Relaxed structures from a DFT study of these cases:
- tricarbonyl(1,3-cyclohexadiene)ruthenium adsorbed on bare cubic TaN(100), distorted
- the reaction Ru(chd)(CO)3 → Ru(chd)(CO)2* + CO* (Ru(chd)(CO)3 = tricarbonyl(1,3-cyclohexadiene)ruthenium) on bare cubic TaN(100), distorted
- the reaction Ru(chd)(CO)3 → RuC9H8O3* (in which its C bonds to the surface's N; Ru(chd)(CO)3 = tricarbonyl(1,3-cyclohexadiene)ruthenium) on bare cubic TaN(100), distorted
- the reaction Ru(chd)(CO)3 → C9H7O3Ru* + H* (by C-H scission, on the surface's metal atoms; Ru(chd)(CO)3 = tricarbonyl(1,3-cyclohexadiene)ruthenium) on bare cubic TaN(100), distorted

They can include metastable forms and reference structures, such as a clean host or a free molecule. Learned potentials proposed many of the starting structures, and made any amorphous part.

A slab (C9H8N48O3RuTa48), relaxed in r2SCAN+rVV10 with the first 32 atoms held:
117
Lattice="12.4087 0 0 0 12.4087 0 0 0 27.5" pbc="T T F"
N 0 0 6
N 3.102 0 6
N 6.204 0 6
N 9.306 0 6
Ta 1.551 1.551 6
Ta 4.653 1.551 6
Ta 7.755 1.551 6
Ta 10.858 1.551 6
N 0 3.102 6
N 3.102 3.102 6
N 6.204 3.102 6
N 9.306 3.102 6
Ta 1.551 4.653 6
Ta 4.653 4.653 6
Ta 7.755 4.653 6
Ta 10.858 4.653 6
N 0 6.204 6
N 3.102 6.204 6
N 6.204 6.204 6
N 9.306 6.204 6
Ta 1.551 7.755 6
Ta 4.653 7.755 6
Ta 7.755 7.755 6
Ta 10.858 7.755 6
N 0 9.306 6
N 3.102 9.306 6
N 6.204 9.306 6
N 9.306 9.306 6
Ta 1.551 10.858 6
Ta 4.653 10.858 6
Ta 7.755 10.858 6
Ta 10.858 10.858 6
N 4.624 1.366 8.12
N 10.807 1.367 8.084
N 1.555 1.749 8.085
N 7.752 1.716 8.091
Ta 9.478 3.139 8.105
N 1.526 4.467 8.087
N 4.671 4.847 8.081
Ta 9.133 6.139 8.11
Ta 6.402 6.222 8.148
N 4.656 7.57 8.083
N 10.858 7.576 8.076
N 1.526 7.946 8.099
N 7.808 7.93 8.099
Ta 9.495 9.299 8.15
N 1.551 10.681 8.126
N 7.767 10.659 8.143
N 4.624 11.022 8.131
N 10.846 11.055 8.128
Ta 9.118 12.389 8.116
Ta 0.131 0.026 8.216
Ta 2.931 0.001 8.188
Ta 3.248 3.111 8.198
Ta 6.057 3.108 8.201
Ta 12.204 3.09 8.167
N 7.712 4.465 8.155
Ta 0.134 6.197 8.163
Ta 2.936 6.219 8.165
Ta 3.253 9.309 8.19
Ta 6.09 9.289 8.228
Ta 6.313 12.395 8.227
N 10.878 4.803 8.278
Ta 12.258 9.308 8.253
Ta 7.595 1.426 10.196
Ta 1.615 1.48 10.194
Ta 4.652 1.51 10.228
N 9.206 3.05 10.187
Ta 4.652 4.551 10.183
Ta 1.659 4.66 10.172
N 9.369 6.282 10.168
Ta 1.581 7.794 10.193
Ta 4.61 7.8 10.186
Ta 4.688 10.818 10.245
Ta 10.961 10.822 10.214
Ta 1.512 10.859 10.229
Ta 7.646 10.904 10.227
Ta 10.898 1.733 10.287
N 6.093 6.154 10.337
Ta 7.634 7.67 10.334
Ta 10.937 7.857 10.272
N 9.27 12.405 10.349
N 0.102 3.164 10.371
N 0.102 6.176 10.391
N 9.305 9.337 10.366
N 12.389 0.047 10.54
N 6.21 3.08 10.519
N 3.12 6.221 10.508
N 3.107 3.043 10.593
Ta 7.832 4.719 10.564
N 0.085 9.332 10.638
N 3.102 9.332 10.581
N 6.203 9.279 10.611
N 3.102 12.364 10.556
Ta 10.872 4.733 10.727
N 6.123 12.37 10.717
C 7.96 5.891 12.242
C 10.433 3.322 12.304
O 10.625 2.081 12.395
C 10.595 6.221 12.389
O 7.73 7.144 12.387
O 10.845 7.445 12.385
Ru 9.559 4.831 13.176
H 8.051 2.441 14.049
H 6.299 4.225 14.001
C 8.225 3.436 14.451
H 6.734 6.382 14.719
C 7.001 4.223 14.84
C 9.482 3.669 15.049
C 8.814 5.97 14.975
H 9.088 7.02 14.972
H 10.223 2.885 15.148
C 7.36 5.662 15.247
C 9.814 5.032 15.329
H 6.492 3.707 15.665
H 10.802 5.311 15.674
H 7.17 5.81 16.317

A slab (C9H8N48O3RuTa48), relaxed in r2SCAN+rVV10 with the first 32 atoms held:
117
Lattice="12.4087 0 0 0 12.4087 0 0 0 27.5" pbc="T T F"
N 0 0 6
N 3.102 0 6
N 6.204 0 6
N 9.306 0 6
Ta 1.551 1.551 6
Ta 4.653 1.551 6
Ta 7.755 1.551 6
Ta 10.858 1.551 6
N 0 3.102 6
N 3.102 3.102 6
N 6.204 3.102 6
N 9.306 3.102 6
Ta 1.551 4.653 6
Ta 4.653 4.653 6
Ta 7.755 4.653 6
Ta 10.858 4.653 6
N 0 6.204 6
N 3.102 6.204 6
N 6.204 6.204 6
N 9.306 6.204 6
Ta 1.551 7.755 6
Ta 4.653 7.755 6
Ta 7.755 7.755 6
Ta 10.858 7.755 6
N 0 9.306 6
N 3.102 9.306 6
N 6.204 9.306 6
N 9.306 9.306 6
Ta 1.551 10.858 6
Ta 4.653 10.858 6
Ta 7.755 10.858 6
Ta 10.858 10.858 6
N 4.639 1.351 8.109
N 10.836 1.374 8.136
N 1.578 1.718 8.12
N 7.765 1.736 8.133
Ta 3.304 3.076 8.125
Ta 9.465 3.105 8.111
N 1.6 4.447 8.118
N 7.761 4.535 8.124
N 4.613 4.82 8.116
N 10.85 4.831 8.125
Ta 2.924 6.204 8.142
Ta 9.162 6.249 8.139
N 4.607 7.601 8.117
N 10.919 7.562 8.072
N 1.571 7.95 8.105
N 7.707 7.894 8.126
Ta 9.457 9.239 8.128
Ta 3.3 9.328 8.124
N 1.549 10.666 8.11
N 7.782 10.672 8.11
N 10.818 10.999 8.12
N 4.641 11.057 8.105
Ta 2.913 12.394 8.149
Ta 9.137 12.403 8.128
Ta 6.056 3.117 8.209
Ta 12.308 3.097 8.238
Ta 0.16 6.193 8.238
Ta 6.051 9.299 8.153
Ta 0.12 12.397 8.221
Ta 12.281 9.29 8.268
Ta 6.326 12.403 8.256
Ta 6.252 6.225 8.375
Ta 1.444 1.504 10.225
Ta 4.718 1.533 10.199
Ta 7.665 1.457 10.221
Ta 10.962 1.585 10.225
Ta 10.963 4.535 10.216
Ta 1.48 4.622 10.217
Ta 1.461 7.675 10.205
Ta 10.885 7.782 10.242
Ta 10.962 10.8 10.209
Ta 1.455 10.89 10.212
Ta 4.717 10.944 10.188
N 3.112 3.083 10.342
Ta 4.798 4.683 10.326
Ta 7.67 4.706 10.322
N 9.309 6.15 10.334
N 3.116 9.306 10.304
N 9.295 9.349 10.3
Ta 7.664 10.983 10.252
N 3.061 0.002 10.449
N 9.33 0.01 10.381
N 9.325 3.073 10.352
N 3.065 6.161 10.388
Ta 4.704 7.727 10.393
Ta 7.649 7.73 10.397
N 6.184 9.374 10.399
N 6.245 3.027 10.517
N 12.365 6.157 10.591
N 0.065 9.28 10.632
N 6.135 0.039 10.739
N 0.055 3.076 10.742
N 12.364 12.385 10.695
N 6.272 5.431 11.65
C 6.275 6.821 11.883
O 4.987 7.307 12.253
O 10.554 7.723 12.466
O 7.709 10.679 12.545
C 9.383 7.627 12.682
C 7.626 9.555 12.921
Ru 7.694 7.769 13.376
H 5.854 5.709 14.267
H 5.018 8.035 14.488
C 6.459 6.48 14.728
H 8.306 5.311 14.81
C 5.997 7.813 14.894
C 7.832 6.268 14.994
H 9.626 7.366 15.45
C 8.545 7.455 15.39
H 6.281 9.7 15.849
C 6.448 8.645 16.071
C 7.922 8.385 16.406
H 8.484 9.321 16.429
H 5.811 8.408 16.933
H 8.02 7.94 17.404

A slab (C9H8N48O3RuTa48), relaxed in r2SCAN+rVV10 with the first 32 atoms held:
117
Lattice="12.4087 0 0 0 12.4087 0 0 0 27.5" pbc="T T F"
N 0 0 6
N 3.102 0 6
N 6.204 0 6
N 9.306 0 6
Ta 1.551 1.551 6
Ta 4.653 1.551 6
Ta 7.755 1.551 6
Ta 10.858 1.551 6
N 0 3.102 6
N 3.102 3.102 6
N 6.204 3.102 6
N 9.306 3.102 6
Ta 1.551 4.653 6
Ta 4.653 4.653 6
Ta 7.755 4.653 6
Ta 10.858 4.653 6
N 0 6.204 6
N 3.102 6.204 6
N 6.204 6.204 6
N 9.306 6.204 6
Ta 1.551 7.755 6
Ta 4.653 7.755 6
Ta 7.755 7.755 6
Ta 10.858 7.755 6
N 0 9.306 6
N 3.102 9.306 6
N 6.204 9.306 6
N 9.306 9.306 6
Ta 1.551 10.858 6
Ta 4.653 10.858 6
Ta 7.755 10.858 6
Ta 10.858 10.858 6
N 4.788 11.019 8.047
N 4.623 1.324 8.102
N 10.775 1.389 8.114
N 7.821 1.779 8.107
Ta 3.296 3.075 8.122
Ta 9.511 3.125 8.146
N 1.583 4.452 8.131
N 7.743 4.503 8.125
N 4.616 4.812 8.09
N 10.839 4.836 8.104
Ta 2.933 6.228 8.107
Ta 9.086 6.23 8.114
N 10.811 7.552 8.1
N 4.569 7.68 8.103
N 7.729 7.93 8.118
N 1.56 7.965 8.122
Ta 9.478 9.292 8.15
Ta 3.193 9.442 8.147
N 1.422 10.704 8.139
N 7.74 10.651 8.102
N 10.807 11.018 8.111
Ta 3.014 12.261 8.149
Ta 0.049 0.011 8.24
Ta 6.379 0.017 8.219
N 1.625 1.637 8.151
Ta 6.073 3.115 8.204
Ta 12.296 3.064 8.184
Ta 0.097 6.205 8.206
Ta 12.228 9.301 8.206
Ta 9.118 12.397 8.166
Ta 6.241 6.229 8.338
Ta 6.051 9.273 8.323
Ta 1.413 1.419 10.25
Ta 7.714 1.525 10.19
Ta 10.976 1.459 10.23
Ta 4.771 1.67 10.184
Ta 10.975 4.713 10.202
Ta 1.409 4.763 10.223
Ta 1.408 7.672 10.218
Ta 10.956 7.698 10.204
Ta 7.689 10.906 10.204
Ta 1.401 10.971 10.244
Ta 10.948 10.956 10.237
N 3.125 3.125 10.306
N 9.348 3.109 10.315
Ta 7.677 4.746 10.342
N 3.014 6.212 10.341
Ta 7.708 7.667 10.336
N 3.012 9.29 10.297
N 9.329 9.305 10.334
Ta 4.668 10.774 10.255
N 3.098 0.026 10.362
Ta 4.671 4.727 10.398
N 9.363 6.188 10.358
Ta 4.661 7.732 10.428
N 9.276 0.015 10.473
N 0.038 3.086 10.537
N 6.292 3.136 10.54
N 6.162 0.019 10.567
N 6.311 9.279 10.557
N 12.402 9.325 10.551
N 12.36 6.209 10.863
N 12.391 12.407 10.976
N 6.95 6.228 11.618
C 5.558 6.292 11.916
O 5.026 5.016 12.264
O 4.511 10.556 12.462
H 2.473 5.099 12.72
C 4.581 9.378 12.678
H 1.806 7.554 12.752
C 2.531 7.112 13.448
Ru 4.7 7.704 13.413
C 2.366 5.63 13.678
C 6.497 8.021 13.932
H 1.349 5.422 14.036
H 3.969 4.277 14.232
O 7.576 8.213 14.274
C 2.853 7.967 14.555
C 3.423 5.113 14.664
H 2.43 8.958 14.674
C 4.399 6.206 15.049
C 3.872 7.492 15.412
H 2.936 4.744 15.576
H 5.276 5.873 15.596
H 4.257 8.101 16.221

A slab (C9H8N48O3RuTa48), relaxed in r2SCAN+rVV10 with the first 32 atoms held:
117
Lattice="12.4087 0 0 0 12.4087 0 0 0 27.5" pbc="T T F"
N 0 0 6
N 3.102 0 6
N 6.204 0 6
N 9.306 0 6
Ta 1.551 1.551 6
Ta 4.653 1.551 6
Ta 7.755 1.551 6
Ta 10.858 1.551 6
N 0 3.102 6
N 3.102 3.102 6
N 6.204 3.102 6
N 9.306 3.102 6
Ta 1.551 4.653 6
Ta 4.653 4.653 6
Ta 7.755 4.653 6
Ta 10.858 4.653 6
N 0 6.204 6
N 3.102 6.204 6
N 6.204 6.204 6
N 9.306 6.204 6
Ta 1.551 7.755 6
Ta 4.653 7.755 6
Ta 7.755 7.755 6
Ta 10.858 7.755 6
N 0 9.306 6
N 3.102 9.306 6
N 6.204 9.306 6
N 9.306 9.306 6
Ta 1.551 10.858 6
Ta 4.653 10.858 6
Ta 7.755 10.858 6
Ta 10.858 10.858 6
Ta 9.139 0.007 8.109
N 4.563 1.34 8.112
N 10.839 1.389 8.128
N 1.612 1.721 8.106
Ta 9.44 3.105 8.141
N 1.636 4.489 8.088
N 7.703 4.465 8.074
N 10.861 4.822 8.132
N 4.695 4.85 8.06
Ta 2.976 6.231 8.14
N 10.878 7.535 8.117
N 1.569 7.92 8.093
N 7.733 7.945 8.058
Ta 3.322 9.262 8.127
Ta 6.023 9.335 8.149
N 1.567 10.635 8.08
N 7.799 10.678 8.123
N 4.584 11.046 8.064
N 10.809 10.999 8.142
N 7.765 1.73 8.151
Ta 3.325 3.127 8.195
Ta 6.02 3.082 8.207
Ta 12.341 3.105 8.206
Ta 0.155 6.178 8.184
Ta 6.373 6.24 8.183
Ta 9.166 6.195 8.216
Ta 9.447 9.242 8.163
Ta 12.297 9.285 8.219
Ta 0.13 12.394 8.19
Ta 2.876 12.376 8.175
Ta 6.281 12.397 8.215
N 4.699 7.603 8.325
Ta 4.758 1.398 10.23
Ta 1.411 1.632 10.228
Ta 10.954 1.684 10.241
Ta 1.406 4.567 10.219
Ta 10.97 4.582 10.239
Ta 7.896 4.67 10.168
Ta 7.886 7.722 10.218
Ta 1.427 7.794 10.192
Ta 10.961 7.824 10.224
Ta 1.422 10.845 10.19
Ta 10.954 10.76 10.243
Ta 7.636 10.997 10.229
Ta 7.599 1.435 10.253
Ta 4.665 4.612 10.275
N 2.954 6.209 10.318
N 6.303 9.232 10.308
N 3.064 9.269 10.255
Ta 4.742 10.86 10.271
N 9.282 0.015 10.351
N 3.103 3.057 10.396
N 6.367 6.174 10.38
N 9.326 9.369 10.426
N 3.039 12.393 10.381
N 6.236 3.092 10.476
N 9.307 3.071 10.451
N 9.419 6.168 10.492
N 12.342 0.019 10.552
N 12.394 6.193 10.575
Ta 4.643 7.548 10.717
N 0.027 9.318 10.811
N 0.007 3.106 10.935
N 6.204 12.397 10.931
C 4.688 6.086 12.336
C 4.747 8.996 12.339
O 4.601 4.839 12.393
O 4.662 10.238 12.355
O 7.838 7.727 12.516
C 6.854 7.642 13.181
H 1.609 7.454 13.607
Ru 5.039 7.55 13.585
H 2.415 5.33 14.024
H 2.888 9.462 14.317
C 2.104 7.413 14.584
C 3.179 8.468 14.64
C 2.643 5.999 14.858
H 4.601 5.008 15.131
C 4.129 5.983 15.115
H 1.328 7.674 15.316
C 4.288 8.37 15.503
H 2.138 5.569 15.733
C 4.791 7.042 15.737
H 4.807 9.241 15.879
H 5.72 6.899 16.273

A slab (C9H8N48O3RuTa48), relaxed in r2SCAN+rVV10 with the first 32 atoms held:
117
Lattice="12.4087 0 0 0 12.4087 0 0 0 27.5" pbc="T T F"
N 0 0 6
N 3.102 0 6
N 6.204 0 6
N 9.306 0 6
Ta 1.551 1.551 6
Ta 4.653 1.551 6
Ta 7.755 1.551 6
Ta 10.858 1.551 6
N 0 3.102 6
N 3.102 3.102 6
N 6.204 3.102 6
N 9.306 3.102 6
Ta 1.551 4.653 6
Ta 4.653 4.653 6
Ta 7.755 4.653 6
Ta 10.858 4.653 6
N 0 6.204 6
N 3.102 6.204 6
N 6.204 6.204 6
N 9.306 6.204 6
Ta 1.551 7.755 6
Ta 4.653 7.755 6
Ta 7.755 7.755 6
Ta 10.858 7.755 6
N 0 9.306 6
N 3.102 9.306 6
N 6.204 9.306 6
N 9.306 9.306 6
Ta 1.551 10.858 6
Ta 4.653 10.858 6
Ta 7.755 10.858 6
Ta 10.858 10.858 6
N 4.609 1.371 8.111
N 10.816 1.37 8.088
N 7.739 1.709 8.1
N 1.557 1.754 8.08
Ta 9.47 3.136 8.107
N 1.539 4.471 8.077
N 4.668 4.851 8.071
Ta 9.143 6.134 8.104
N 4.681 7.562 8.077
N 10.861 7.582 8.08
N 1.522 7.948 8.102
N 7.803 7.925 8.105
Ta 9.488 9.303 8.145
N 1.568 10.67 8.13
N 4.593 11.015 8.116
N 10.841 11.055 8.129
Ta 9.118 12.395 8.111
Ta 0.131 0.02 8.211
Ta 2.92 0.003 8.195
Ta 3.265 3.116 8.181
Ta 6.055 3.107 8.21
Ta 12.206 3.096 8.166
N 7.719 4.457 8.157
Ta 0.133 6.196 8.17
Ta 2.942 6.225 8.163
Ta 6.417 6.212 8.157
Ta 3.263 9.292 8.195
Ta 6.082 9.295 8.208
N 7.769 10.665 8.153
Ta 6.289 12.39 8.215
N 10.877 4.798 8.283
Ta 12.264 9.311 8.252
Ta 7.59 1.408 10.215
Ta 1.609 1.468 10.19
Ta 4.706 1.46 10.23
N 9.191 3.029 10.186
Ta 4.677 4.553 10.176
Ta 1.635 4.699 10.162
N 9.394 6.279 10.164
Ta 1.565 7.802 10.196
Ta 4.585 7.805 10.181
Ta 1.515 10.85 10.23
Ta 10.968 10.819 10.215
Ta 4.716 10.878 10.242
Ta 7.625 10.926 10.241
Ta 10.901 1.744 10.293
N 6.071 6.166 10.339
Ta 7.654 7.623 10.343
Ta 10.946 7.865 10.27
N 9.272 12.396 10.342
N 0.126 3.16 10.369
N 0.093 6.181 10.409
N 9.312 9.334 10.357
N 12.39 0.045 10.537
N 3.121 3.04 10.517
N 6.217 3.077 10.525
N 3.111 6.221 10.513
Ta 7.818 4.717 10.557
N 3.109 9.348 10.562
N 6.212 9.265 10.557
N 3.099 12.372 10.557
Ta 10.883 4.711 10.72
N 0.086 9.338 10.662
N 6.149 12.367 10.862
C 7.927 5.896 12.227
C 10.449 3.294 12.288
O 10.647 2.054 12.401
C 10.578 6.192 12.394
O 7.712 7.148 12.402
O 10.826 7.414 12.382
Ru 9.528 4.789 13.142
H 8.023 2.357 13.899
H 6.248 4.12 13.854
C 8.172 3.343 14.332
C 6.927 4.1 14.712
H 6.636 6.259 14.653
C 9.408 3.572 14.977
C 8.714 5.864 14.955
H 8.974 6.918 14.993
H 10.154 2.793 15.075
C 7.257 5.53 15.175
C 9.716 4.928 15.31
H 6.403 3.553 15.506
H 10.688 5.207 15.694
H 7.035 5.641 16.243

A slab (C9H8N48O3RuTa48), relaxed in r2SCAN+rVV10 with the first 32 atoms held:
117
Lattice="12.4087 0 0 0 12.4087 0 0 0 27.5" pbc="T T F"
N 0 0 6
N 3.102 0 6
N 6.204 0 6
N 9.306 0 6
Ta 1.551 1.551 6
Ta 4.653 1.551 6
Ta 7.755 1.551 6
Ta 10.858 1.551 6
N 0 3.102 6
N 3.102 3.102 6
N 6.204 3.102 6
N 9.306 3.102 6
Ta 1.551 4.653 6
Ta 4.653 4.653 6
Ta 7.755 4.653 6
Ta 10.858 4.653 6
N 0 6.204 6
N 3.102 6.204 6
N 6.204 6.204 6
N 9.306 6.204 6
Ta 1.551 7.755 6
Ta 4.653 7.755 6
Ta 7.755 7.755 6
Ta 10.858 7.755 6
N 0 9.306 6
N 3.102 9.306 6
N 6.204 9.306 6
N 9.306 9.306 6
Ta 1.551 10.858 6
Ta 4.653 10.858 6
Ta 7.755 10.858 6
Ta 10.858 10.858 6
N 4.652 1.355 8.107
N 10.813 1.389 8.116
N 1.589 1.701 8.144
N 7.768 1.759 8.125
Ta 3.307 3.071 8.125
Ta 9.485 3.117 8.116
N 1.611 4.433 8.114
N 7.788 4.568 8.123
N 4.604 4.823 8.114
N 10.865 4.841 8.099
Ta 9.196 6.304 8.144
N 4.597 7.601 8.103
N 10.967 7.56 8.086
N 7.678 7.89 8.149
N 1.548 7.961 8.077
Ta 3.29 9.333 8.131
Ta 6.041 9.277 8.148
N 1.547 10.667 8.114
N 7.766 10.665 8.085
N 10.768 10.983 8.09
N 4.664 11.053 8.095
Ta 9.124 12.405 8.149
Ta 6.061 3.134 8.193
Ta 12.309 3.085 8.22
Ta 0.187 6.193 8.233
Ta 2.934 6.211 8.154
Ta 9.443 9.212 8.155
Ta 12.243 9.31 8.22
Ta 0.073 12.397 8.199
Ta 2.926 12.379 8.16
Ta 6.339 12.407 8.251
Ta 6.261 6.23 8.374
Ta 4.73 1.547 10.194
Ta 7.692 1.48 10.212
Ta 10.988 1.473 10.232
Ta 10.964 4.506 10.188
Ta 1.513 4.626 10.199
Ta 1.49 7.626 10.188
Ta 1.44 10.944 10.226
Ta 4.701 10.958 10.178
Ta 10.997 10.958 10.211
Ta 1.426 1.441 10.261
N 9.34 3.047 10.336
N 3.115 3.076 10.337
Ta 4.766 4.708 10.326
Ta 7.65 4.7 10.341
N 9.316 6.005 10.317
Ta 10.703 7.742 10.3
N 3.107 9.313 10.307
N 9.287 9.471 10.272
Ta 7.68 10.992 10.251
N 9.33 0.031 10.429
N 3.076 6.158 10.423
Ta 4.72 7.758 10.387
N 6.209 9.372 10.35
N 3.077 0.014 10.462
N 6.241 3.046 10.504
N 12.349 6.163 10.533
Ta 7.8 7.772 10.522
N 0.017 9.264 10.465
N 6.14 0.051 10.698
N 0.064 3.062 10.667
N 0.012 12.378 10.966
N 6.239 5.469 11.634
C 6.257 6.851 11.923
O 4.974 7.352 12.258
C 9.315 7.687 12.288
O 10.551 7.706 12.426
O 7.635 10.718 12.522
C 7.555 9.581 12.889
Ru 7.688 7.792 13.288
H 6.322 5.498 14.375
H 8.855 5.495 14.603
H 5.165 7.674 14.724
C 6.85 6.357 14.771
C 8.265 6.365 14.871
C 6.208 7.6 15.009
H 9.914 7.726 15.078
C 8.836 7.643 15.174
H 6.306 9.516 15.944
C 6.674 8.504 16.125
H 8.603 9.512 16.184
C 8.206 8.497 16.252
H 6.212 8.173 17.064
H 8.507 8.113 17.235

A slab (C9H8N48O3RuTa48), relaxed in r2SCAN+rVV10 with the first 32 atoms held:
117
Lattice="12.4087 0 0 0 12.4087 0 0 0 27.5" pbc="T T F"
N 0 0 6
N 3.102 0 6
N 6.204 0 6
N 9.306 0 6
Ta 1.551 1.551 6
Ta 4.653 1.551 6
Ta 7.755 1.551 6
Ta 10.858 1.551 6
N 0 3.102 6
N 3.102 3.102 6
N 6.204 3.102 6
N 9.306 3.102 6
Ta 1.551 4.653 6
Ta 4.653 4.653 6
Ta 7.755 4.653 6
Ta 10.858 4.653 6
N 0 6.204 6
N 3.102 6.204 6
N 6.204 6.204 6
N 9.306 6.204 6
Ta 1.551 7.755 6
Ta 4.653 7.755 6
Ta 7.755 7.755 6
Ta 10.858 7.755 6
N 0 9.306 6
N 3.102 9.306 6
N 6.204 9.306 6
N 9.306 9.306 6
Ta 1.551 10.858 6
Ta 4.653 10.858 6
Ta 7.755 10.858 6
Ta 10.858 10.858 6
N 4.678 1.396 8.12
N 10.891 1.365 8.118
N 1.564 1.707 8.103
N 7.742 1.758 8.079
Ta 6.019 3.132 8.149
Ta 12.241 3.109 8.094
N 7.766 4.476 8.059
N 4.678 4.854 8.106
Ta 0.141 6.157 8.101
N 4.673 7.565 8.114
N 10.862 7.6 8.109
N 1.523 7.916 8.111
N 7.73 7.956 8.11
Ta 5.997 9.307 8.147
Ta 12.239 9.326 8.116
N 1.548 10.671 8.147
N 7.729 10.681 8.12
N 4.706 11.042 8.107
N 10.846 11.042 8.14
Ta 0.16 12.395 8.125
Ta 6.389 0.018 8.162
Ta 9.176 0.023 8.245
Ta 3.229 3.132 8.241
Ta 9.494 3.102 8.169
N 1.554 4.483 8.155
N 10.847 4.803 8.216
Ta 6.411 6.202 8.187
Ta 9.159 6.2 8.246
Ta 3.242 9.311 8.169
Ta 3.022 12.397 8.219
Ta 2.975 6.185 8.263
Ta 9.425 9.307 8.264
Ta 1.692 1.409 10.22
Ta 7.769 1.445 10.18
Ta 4.552 1.458 10.233
N 0.118 3.02 10.171
Ta 4.548 4.623 10.217
N 0.012 6.293 10.213
Ta 1.69 7.676 10.204
Ta 4.568 7.688 10.211
Ta 7.849 7.812 10.205
Ta 7.841 10.845 10.222
Ta 10.774 10.792 10.23
Ta 1.682 10.93 10.24
Ta 4.562 10.922 10.227
Ta 10.799 1.693 10.338
N 6.147 3.06 10.345
Ta 10.788 7.846 10.286
N 0.034 9.336 10.342
N 9.179 3.093 10.371
Ta 1.564 4.736 10.379
Ta 7.786 4.714 10.39
N 9.408 6.217 10.435
N 6.173 6.258 10.394
N 6.175 9.303 10.368
N 0.024 12.383 10.367
N 6.221 12.372 10.477
N 9.352 0.01 10.582
N 3.066 3.069 10.572
Ta 10.898 4.564 10.603
N 3.102 9.304 10.574
N 9.253 9.343 10.74
N 3.143 6.18 10.768
N 3.131 12.378 10.91
C 11.157 3.303 12.276
O 10.941 2.054 12.421
O 11.099 7.459 12.436
C 7.806 4.866 12.464
C 11.5 6.338 12.694
Ru 12.316 4.73 12.975
H 2.72 3.885 13.19
O 7.809 4.954 13.612
H 2.267 6.32 13.605
C 1.893 4.22 13.806
H 0.958 2.255 14.045
C 1.633 5.594 14.107
C 0.937 3.305 14.317
C 12.261 3.892 15.034
H 11.422 3.242 15.26
C 1.172 5.981 15.496
H 0.784 7.001 15.474
C 0.104 5.008 16.019
H 11.574 5.531 16.211
H 2.04 5.995 16.168
H 0.418 4.576 16.979

A slab (C9H8N48O3RuTa48), relaxed in r2SCAN+rVV10 with the first 32 atoms held:
117
Lattice="12.4087 0 0 0 12.4087 0 0 0 27.5" pbc="T T F"
N 0 0 6
N 3.102 0 6
N 6.204 0 6
N 9.306 0 6
Ta 1.551 1.551 6
Ta 4.653 1.551 6
Ta 7.755 1.551 6
Ta 10.858 1.551 6
N 0 3.102 6
N 3.102 3.102 6
N 6.204 3.102 6
N 9.306 3.102 6
Ta 1.551 4.653 6
Ta 4.653 4.653 6
Ta 7.755 4.653 6
Ta 10.858 4.653 6
N 0 6.204 6
N 3.102 6.204 6
N 6.204 6.204 6
N 9.306 6.204 6
Ta 1.551 7.755 6
Ta 4.653 7.755 6
Ta 7.755 7.755 6
Ta 10.858 7.755 6
N 0 9.306 6
N 3.102 9.306 6
N 6.204 9.306 6
N 9.306 9.306 6
Ta 1.551 10.858 6
Ta 4.653 10.858 6
Ta 7.755 10.858 6
Ta 10.858 10.858 6
N 4.674 4.826 8.02
N 4.602 1.369 8.11
N 10.811 1.361 8.093
N 1.531 1.742 8.072
N 7.739 1.695 8.098
Ta 9.458 3.134 8.122
N 1.521 4.453 8.069
N 7.71 4.45 8.128
Ta 9.14 6.137 8.106
N 4.66 7.554 8.07
N 10.861 7.587 8.092
N 1.544 7.928 8.124
N 7.791 7.919 8.113
Ta 9.476 9.299 8.143
N 1.577 10.66 8.124
N 4.591 11.019 8.118
N 10.839 11.04 8.131
Ta 9.12 12.381 8.11
Ta 3.267 3.122 8.202
Ta 6.033 3.106 8.238
Ta 12.183 3.09 8.162
Ta 0.135 6.196 8.16
Ta 2.944 6.185 8.168
Ta 6.395 6.193 8.171
Ta 3.266 9.289 8.199
Ta 6.074 9.289 8.215
N 7.754 10.659 8.153
Ta 0.131 12.403 8.187
Ta 2.911 12.405 8.188
Ta 6.287 12.386 8.215
N 10.865 4.802 8.266
Ta 12.276 9.307 8.262
Ta 7.582 1.426 10.21
Ta 1.614 1.476 10.17
Ta 4.697 1.467 10.227
N 9.167 3.022 10.208
Ta 1.599 4.702 10.153
N 9.4 6.294 10.153
Ta 1.521 7.841 10.212
Ta 4.602 7.831 10.179
Ta 1.508 10.84 10.227
Ta 10.956 10.796 10.222
Ta 4.695 10.882 10.242
Ta 7.621 10.929 10.24
Ta 10.884 1.755 10.306
N 6.028 6.18 10.345
Ta 7.641 7.626 10.348
Ta 10.947 7.862 10.292
N 9.266 12.396 10.346
N 0.12 3.143 10.355
Ta 4.678 4.56 10.385
N 0.079 6.189 10.383
N 3.076 6.248 10.442
N 9.305 9.331 10.366
N 12.382 0.044 10.504
N 3.077 3.029 10.476
N 6.23 3.073 10.519
Ta 7.795 4.757 10.512
N 3.104 9.347 10.569
N 6.204 9.286 10.57
N 3.084 12.369 10.555
Ta 10.882 4.687 10.697
N 0.071 9.357 10.726
N 6.144 12.368 10.849
H 4.631 4.453 12.165
C 7.909 5.92 12.191
C 10.519 3.309 12.254
C 10.6 6.076 12.349
O 10.725 2.081 12.434
O 7.685 7.17 12.396
O 10.824 7.311 12.402
Ru 9.43 4.788 13.12
H 6.662 2.784 14.185
H 6.316 5.232 14.271
H 8.947 1.96 14.387
C 7.441 3.442 14.553
C 8.712 2.978 14.677
C 8.312 5.706 14.888
H 8.172 6.78 14.87
C 7.076 4.841 14.953
C 9.811 3.824 15.095
H 10.775 3.388 15.316
C 9.565 5.206 15.283
H 10.372 5.869 15.568
H 6.62 4.851 15.957
